tetragonal SbAlO3 in P4mm | rev-vdW-DF2 | CBM effective mass 0.33 m_e